formula, symmetry, functional, result, experiment
Pt6FeMn, P4/mmm, RPBE, net magnetization 1.11 μ_B/atom, -
In2O3, C2/m, GLLB-SC, calculated lowest direct bandgap 2.684 eV, "In2O3 (cubic, Ia-3): band gap = 2.8 eV"
CaPb2Ti3O9, P4mm, MACE-MPA-0+D3(BJ) (machine-learned potential), average volume per atom 12.4 Å^3/atom, -
Nb2ZrN3, P-62m, r2SCAN meta-GGA, average volume per atom 11.3 Å^3/atom, -